Compound; Space group; Functional; Remark; Mixing energy relative to Ba4MgIn and Ba4MgSn in the P4/mmm structure [meV atom⁻¹]
SnInMg2Ba8; I4/mmm; BLYP; doubtful: it includes the strain energy of another functional's geometry; -2.996